* Bi₆O₁₂Te in R-3, #148, temperature: 900, bands: hse06, carriers: electrons, doping: 19: strained cells' levels (r2SCAN, without spin-orbit coupling) electron deformation potential 2.8 eV
* Tl₂CaSe₂ (thallium calcium selenide) in R-3m, #166, temperature: 600, bands: hse06, carriers: electrons, doping: 19: strained cells' levels (r2SCAN, without spin-orbit coupling) electron deformation potential 2.2 eV
* corundum-type In₂S₃: strained cells' levels (r2SCAN, without spin-orbit coupling) electron deformation potential 7.7 eV
* SbS2 in C2/m: strained cells' levels (r2SCAN, without spin-orbit coupling) electron deformation potential 3.2 eV
* GeSe₂Sn in P2₁/c, #14, temperature: 600, bands: hse06, carriers: electrons, doping: 19: strained cells' levels (r2SCAN, without spin-orbit coupling) electron deformation potential 3.6 eV
* β-AgGaO₂: strained cells' levels (r2SCAN, without spin-orbit coupling) electron deformation potential 3.4 eV
* HgZn₂S₃ (mercury zinc sulfide) in Fdd2, #43: strained cells' levels (r2SCAN, without spin-orbit coupling) electron deformation potential 5.3 eV
* ScInSe₂ (scandium indium selenide) in R-3m, #166, temperature: 600, bands: hse06, carriers: electrons, doping: 19: strained cells' levels (r2SCAN, without spin-orbit coupling) electron deformation potential 1.6 eV
* InSbSi₂Te₆ in R3, #146, temperature: 600, bands: hse06, carriers: electrons, doping: 19: strained cells' levels (r2SCAN, without spin-orbit coupling) electron deformation potential 0.8 eV
* CdTe₂ (cadmium telluride) in Pa-3, #205, temperature: 900, bands: hse06, carriers: electrons, doping: 19: strained cells' levels (r2SCAN, without spin-orbit coupling) electron deformation potential 1.8 eV
* MgCdSb₂ (magnesium cadmium antimonide) in P2₁/c, #14, temperature: 600, bands: hse06, carriers: electrons, doping: 19: strained cells' levels (r2SCAN, without spin-orbit coupling) electron deformation potential 0.9 eV
* Ag2PdO3 in R32, temperature: 900, bands: hse06, carriers: electrons, doping: 19: strained cells' levels (r2SCAN, without spin-orbit coupling) electron deformation potential 3.9 eV
* Hf3Co2Cu2Sb4 in P-4m2, temperature: 300, bands: hse06, carriers: electrons, doping: 19: strained cells' levels (r2SCAN, without spin-orbit coupling) electron deformation potential 0.4 eV
* AlSb (aluminum antimonide) in F-43m, #216, temperature: 600, bands: hse06, carriers: electrons, doping: 19: strained cells' levels (r2SCAN, without spin-orbit coupling) electron deformation potential 2.3 eV
* Cu3SnP7 in P21/m, temperature: 600, bands: hse06, carriers: electrons, doping: 19: strained cells' levels (r2SCAN, without spin-orbit coupling) electron deformation potential 2.0 eV
* Si₂Te₃ in P1, #1, temperature: 600, bands: hse06, carriers: electrons, doping: 19: strained cells' levels (r2SCAN, without spin-orbit coupling) electron deformation potential 1.1 eV
* STe₈ in C2, #5, temperature: 900, bands: hse06, carriers: electrons, doping: 19: strained cells' levels (r2SCAN, without spin-orbit coupling) electron deformation potential 1.8 eV
* Hg₃Zn₄Se₇ (mercury zinc selenide) in P6₃, #173, temperature: 900, bands: hse06, carriers: electrons, doping: 19: strained cells' levels (r2SCAN, without spin-orbit coupling) electron deformation potential 5.3 eV
* MgHg₃S₄ (magnesium mercury sulfide) in I-42m, #121, temperature: 900, bands: hse06, carriers: electrons, doping: 19: strained cells' levels (r2SCAN, without spin-orbit coupling) electron deformation potential 3.9 eV
* MgZn₂As₂ (magnesium zinc arsenide) in P-3m1, #164, temperature: 300, bands: hse06, carriers: electrons, doping: 19: strained cells' levels (r2SCAN, without spin-orbit coupling) electron deformation potential 2.7 eV
* Ga₄GeIn₄SiTe₈ in P-4, #81, temperature: 600, bands: hse06, carriers: electrons, doping: 19: strained cells' levels (r2SCAN, without spin-orbit coupling) electron deformation potential 4.8 eV
* Cu₄TiSe₄ (copper titanium selenide) in R3m, #160, temperature: 900, bands: hse06, carriers: electrons, doping: 19: strained cells' levels (r2SCAN, without spin-orbit coupling) electron deformation potential 1.7 eV
* Ge₄SeTe₃ in R3m, #160, temperature: 900, bands: hse06, carriers: electrons, doping: 19: strained cells' levels (r2SCAN, without spin-orbit coupling) electron deformation potential 2.9 eV
* GaNOZn in Pmc2₁, #26: strained cells' levels (r2SCAN, without spin-orbit coupling) electron deformation potential 4.6 eV
* PdSSe in Pca2₁, #29, temperature: 900, bands: hse06, carriers: electrons, doping: 19: strained cells' levels (r2SCAN, without spin-orbit coupling) electron deformation potential 3.0 eV
* KSnSb (potassium tin antimonide) in P6₃mc, #186, temperature: 600, bands: hse06, carriers: electrons, doping: 19: strained cells' levels (r2SCAN, without spin-orbit coupling) electron deformation potential 2.1 eV
* Al₃C₃Lu₂N in P6₃/mmc, #194, temperature: 900, bands: hse06, carriers: electrons, doping: 19: strained cells' levels (r2SCAN, without spin-orbit coupling) electron deformation potential 4.6 eV
* AlAs₃NaSb in Pnma, #62, temperature: 600, bands: hse06, carriers: electrons, doping: 19: strained cells' levels (r2SCAN, without spin-orbit coupling) electron deformation potential 2.4 eV
* Th3P4-type Sb₄Th₃, temperature: 600, bands: hse06, carriers: electrons, doping: 19: strained cells' levels (r2SCAN, without spin-orbit coupling) electron deformation potential 3.2 eV
* rutile GeO₂, temperature: 300, bands: hse06, carriers: electrons, doping: 19: strained cells' levels (r2SCAN, without spin-orbit coupling) electron deformation potential 13.7 eV
* AuInSn₂Te₈Zn₂ in P-4, #81, temperature: 600, bands: hse06, carriers: electrons, doping: 19: strained cells' levels (r2SCAN, without spin-orbit coupling) electron deformation potential 1.2 eV
* Tl₂In₂Ga₂Te₉ (thallium indium gallium telluride) in P-4, #81, temperature: 600, bands: hse06, carriers: electrons, doping: 19: strained cells' levels (r2SCAN, without spin-orbit coupling) electron deformation potential 1.1 eV